When the ordered Hf0.75Ti0.25As(11-20) surface [P3m1, trigonal] (7.4 Å thick layer) is calculated with HSE06, the DOS within ~0.2 eV of E_F is 0.452 states/eV per atom. When Se substituting for I (5-fold site) in Cs3LaI6 [P42/m] (1 in 24) is calculated with r²SCAN+D4, the net spin magnetisation per cell is 1 μ_B and the max. atomic spin moment m_s is 0.649 μ_B. We ran r2SCAN on HfAg5 [P4/mmm, tetragonal] and found that its lattice parameter along the a axis is 2.980 Å, its unit cell dimension c is 12.14 Å, its theoretical density is 11.05 g/cm^3, its mean NN distance is 2.901 Å and its average nearest-neighbor distance around Hf (CN = 12) is 2.990 Å. When a P-for-N substitution in Zr6N [C2/m, monoclinic] (on 1 of 4 sublattice sites) is calculated with HISS, the DOS within ~0.4 eV of E_F is 0.498 states/eV per atom. We ran HSE12 on the Cr2GaC(11-20) surface [R-3m, rhombohedral] (8.5 Å thick layer) and found that its DOS within ~0.2 eV of E_F is 0.171 states/eV per atom, its spin polarization ratio near the Fermi energy is -8.46 % and its max. atomic spin moment m_s is 2.853 μ_B. When the SrO(10-11) surface [P6_3/mmc, hexagonal] (9.0 Å thick layer) is calculated with N12-SX, the VBM depth below vacuum is 5.1 eV. When the (11-20) surface of PbS [P63/mmc] (4.1 Å film) is calculated with r2SCAN, the mean NN distance is 2.721 Å, the z_max − z_min of the slab's atomic positions is 1.687 Å and the minimum atomic pair distance r_min is 2.721 Å. We ran HSE06 on the (010) surface of KTlCdSnTe4 [I222] (12.6 Å film) and found that its VBM depth below vacuum is 6.0 eV. We ran PBEsol on a Cr-for-Mn substitution in Heusler MnFe2Si (on 1 of 8 sublattice sites) and found that its DOS within ~0.4 eV of E_F is 0.870 states/eV per atom, its spin polarization ratio near the Fermi energy is 83.25 %, its net spin magnetisation per cell is 22.99 μ_B and its max. atomic spin moment m_s is 2.450 μ_B. When Y5Pt4 [C2/m, monoclinic] is calculated with r2SCAN, the formation energy is -1.2 eV/atom. We ran r2SCAN on the Sc2IrAg(110) surface [Fm-3m, cubic] (4.6 Å thick layer) and found that its work function Φ is 3.5 eV. We ran PBEsol on BaPd2InGe [P4/nmm, tetragonal] and found that its B_0 is 81 GPa. When ordered Hf1.5Zr1.5O [P1, triclinic] is calculated with MACE-MPA-0 (machine-learned potential), the cell volume per atom is 18 Å3/atom. We ran r2SCAN on the (001) surface of IrRh8 [I4/mmm] (5.7 Å film) and found that its surface energy γ is 2.7 J/m². We ran HSE06 on Ba8Sr6Ir [R-3, rhombohedral] and found that its DOS within ~0.4 eV of E_F is 1.011 states/eV per atom. We ran LDA (VWN) on MgNi2Pd2Ag4 [Immm, orthorhombic] and found that its DOS within ~0.4 eV of E_F is 0.952 states/eV per atom. We ran PBEsol on the (010) surface of MgHgSe2 [Cm] (4.3 Å film) and found that its surface energy γ is 0.3 J/m². When the CsCaSbCl6(11-20) surface [P312, trigonal] (14.0 Å thick layer) is calculated with HSE06, the conduction band minimum below the vacuum level is 3.0 eV. When a neutral missing C atom (site 4 of 4) in HfTa5C6 [P4/mmm, tetragonal] (48-atom supercell) is calculated with r2SCAN, the DOS within ~0.4 eV of E_F is 0.292 states/eV per atom. When a (110) film of W3GeSi5 (about 9 Å thick, with Pd for the outermost Ge) is calculated with HSE06, the calculated band-gap energy is 0.0 eV. We ran LDA on a Se-for-Te substitution in TaSiTe [P4/nmm, tetragonal] (on 1 of 8 sublattice sites) and found that its DOS within ~0.4 eV of E_F is 0.431 states/eV per atom. When an O-for-C substitution in TiTaCN [R3m, rhombohedral] (on 1 of 7 sublattice sites) is calculated with MACE-MPA-0 (machine-learned potential), the ΔE_sub is -2.4 eV. When a neutral C antisite on the Si site in Sc2Mn2CSi2 [I4/mmm, tetragonal] (35-atom supercell, referenced to the pure elements) is calculated with PBEsol, the E_f is 2.6 eV. We ran PET-OMat-S (machine-learned potential) on Hf2MoGe2 [P4/mbm, tetragonal] and found that its B_0 is 157 GPa. When a Sn-for-Sb substitution in SbSeCl [R-3m, rhombohedral] (on 1 of 8 sublattice sites) is calculated with HSE06+D3(BJ), the calculated highest occupied to lowest unoccupied eigenvalue gap is 0.000 eV. We ran r2SCAN on Fe4Pd4Ni5 [I4/m, tetragonal] and found that its total magnetic moment per atom is 1.3 Bohr magnetons per atom. We ran HSE06 on a Ni-for-Co substitution in PdCoO2 delafossite (on 1 of 7 sublattice sites) and found that its DOS within ~0.4 eV of E_F is 0.077 states/eV per atom, its spin polarization ratio near the Fermi energy is 7.22 %, its net spin magnetisation per cell is 2.056 μ_B and its max. atomic spin moment m_s is 1.690 μ_B. When Ca3GeN3 [R-3] is calculated with mBJ, the calculated band-gap energy is 2.1 eV. We ran HSE06 on a neutral missing O atom in Hg5O4Br2 [Ibam, orthorhombic] (44-atom supercell, referenced to the pure elements) (remark: doubtful: it includes the strain energy of another functional's geometry) and found that its E_f is 1.0 eV. We ran PBEsol on Zn substituting for Ag in CaYAgCu [F-43m] (1 in 8) and found that its DOS within ~0.4 eV of E_F is 0.691 states/eV per atom. We ran r2SCAN on a Fe-for-Co substitution in Mg2RuCoSb2 [C2/c, monoclinic] (on 1 of 4 sublattice sites) and found that its DOS within ~0.4 eV of E_F is 0.470 states/eV per atom, its spin polarization ratio near the Fermi energy is 1.54 %, its net spin magnetisation per cell is 5.499 μ_B and its max. atomic spin moment m_s is 2.883 μ_B. We ran r2SCAN on a N-for-S substitution (site 1 of 8) in Hf2ZrNbS8 [P3m1, trigonal] (on 1 of 24 sublattice sites) (remark: doubtful: it includes the strain energy of another functional's geometry) and found that its ΔE_sub is 1.7 eV.